Calculated properties

We ran r2SCAN+SOC on the point defect Au_Pt^{0} (next to 4 Cu and 8 Pt) in CuAuPt4 (P4/mmm) (24-atom supercell) and found that its electronic DOS in a window of about ±0.4 eV centered on the Fermi energy is 0.872 states/eV per atom. When Ba4GeTeIBr (P2/m) is calculated with DFT (r2SCAN), the average nearest-neighbor distance around I (CN = 6) is 3.748 Å and the average nearest-neighbor distance around Br (CN = 6) is 3.536 Å. When the point defect Si_Al (site 3 of 3) in Al4Au3La2Ge (C222) (1 in every 12 substituted) is calculated with r2SCAN+SOC, the electronic DOS in a window of about ±0.4 eV centered on the Fermi energy is 0.361 states/eV per atom. When NiHfSi3 (Cmmm) is calculated with optPBE-vdW (remark: doubtful: it includes the strain energy of another functional's geometry), the enthalpy of formation is -0.43 eV/atom. We ran BEEF-vdW on the point defect Sn_Al (site 1 of 2) in Al2Zn3Se6 (R3) (1 in every 8 substituted) and found that its total magnetic moment per cell is 0.998 Bohr magnetons and its maximum local spin moment is 0.178 Bohr magnetons. When Au2PtMg3(110) (P4/mmm) (9.0 Å slab) is calculated with hybrid DFT (HSE06) (remark: doubtful), the electronic DOS in a window of about ±0.2 eV centered on the Fermi energy is 0.353 states/eV per atom. When the point defect Pd_Cu (site 1 of 2) in GaZnCu6 (P-6m2) (1 in every 18 substituted) is calculated with hybrid DFT (HSE06), the ΔE_sub is -0.99 eV. When the point defect Va_Sn^{0} (5-fold site) in tin(II) chloride (SnCl2) (C2/m) (supercell size: 27 atoms, chemical potential limit: Cl-rich) is calculated with DFT (LDA) (remark: doubtful: it includes the strain energy of another functional's geometry), the E_f is -1.81 eV. When Co2CaSi2N(100) (I4/mmm) (3.7 Å slab) is calculated with hybrid DFT (HSE06) (remark: doubtful), the spin polarisation near the Fermi level is 39.35 %. When the point defect Al_Ga (site 2 of 3) in Ga8NiLa2 (Cmmm) (1 in every 24 substituted) is calculated with DFT (r2SCAN) (remark: doubtful: the cells may differ in a second way, such as a distortion that only some of them made, so their differences needn't come from the stated change), the electronic DOS in a window of about ±0.4 eV centered on the Fermi energy is 0.417 states/eV per atom. When HgCd2SSe2(100) (I-4m2) (4.3 Å slab) is calculated with PET-MAD-S 1.6 (machine-learned potential), the γ_surf is 0.28 J/m². We ran rVV10 on the point defect Ta_Zr^{0} in TaZrS2Te2 (P3m1) (24-atom supercell, elemental reference states) and found that its E_f is 1.70 eV.